DFT results

Within HSEsol, CuO₈W₂Y (space group P2/c, #13) is found to have a theoretical band gap of 2.30 eV.
Within the Wannier-Mott model (on r2SCAN's masses and permittivity), S₂Sc₂Se (space group Fddd, #70) (remark: by the Wannier-Mott model) is found to have a theoretical binding energy of the exciton that the optical gap counts of 0.05 eV.
TmCuGa (space group Imm2) was studied in r2SCAN meta-GGA, where its density equals 9.30 g/cm³, its energy above competing phases equals -46 meV/atom and its states at Fermi level equals 0.37 per eV per atom.
AgP₃Se₆ (space group C2, #5) was studied in HSE06 hybrid DFT, where its theoretical least direct gap equals 1.85 eV.
Within r2SCAN meta-GGA, Mg3ZnN (space group Pm-3m) is found to have an energy of formation of -0.38 eV per atom.
Within r2SCAN meta-GGA, C₅Ta₂Zr₄ (space group R3̄m, #166) is found to have a bulk modulus of 239 GPa.
Ni₂Pd (space group I4/mmm, #139) was studied in r2SCAN meta-GGA, where its largest atomic moment equals 0.88 μB, its magnetisation equals 0.59 T, its size of the spin polarisation at Fermi level equals 69 % and its lead of parallel spins over the best other order equals 15 meV per magnetic atom.
α-O₆SrTa₂ was studied in r2SCAN+rVV10, where its energy of formation equals -3.34 eV per atom.
AgC₂LaO₆ (space group C2/c, #15) was studied in r2SCAN+rVV10, where its elongation of the equilibrium shape equals 1.38, its flatness of the equilibrium shape equals 1.04, its share of the equilibrium shape on its main form of face equals 44 %, its mean surface energy of the equilibrium shape equals 0.59 J/m², its formation energy of a 5 nm particle equals -1.896 eV per atom and its sphericity of the equilibrium shape equals 0.87.
AgCuMgSiTe₄ (space group I4̄, #82) (face: (1 0 2)) was studied in a search for surface states (r2SCAN+rVV10), where its theoretical part of the gap that surface states fill equals 0.47 eV, its theoretical reach of filled surface states into the gap equals 0.00 eV and its theoretical reach of empty surface states into the gap equals 0.47 eV.
the (010) GdIr surface (space group Cmcm, #63) was studied in r2SCAN meta-GGA (remark: on (010), with the saddle 0.81 eV below the gas), where its barrier to splitting gaseous H2O in r2SCAN equals 0.00 eV.
AgBiOTe (space group P4/nmm, #129) was studied in r2SCAN meta-GGA, where its energy of formation equals -0.62 eV per atom.
Within r2SCAN+rVV10, BeHfTl (space group Cmcm, #63) is found to have a net moment of 0.00 μB per atom.
Within r2SCAN+rVV10, CrSiTe₃ (space group R3̄, #148) is found to have a density of 5.51 g/cm³, an energy above competing phases of -51 meV/atom and a cohesive energy of 3.54 eV/atom. In experiments on CrSiTe3 (R-3), the density is 5.621 g/cm³ (hexagonal, calculated from X-ray cell).
Within r2SCAN meta-GGA, stannite Cu2CdSnS4 (space group I-42m) is found to have a density of 4.76 g/cm³, an energy above competing phases of 6 meV/atom and a cohesive energy of 3.52 eV/atom. In experiments on it, the density is 4.766 g/cm³ (tetragonal, X-ray density).
Within rVV10, the (001) surface of HfTaSe (space group P4/nmm) is found to have a work function of 4.18 eV.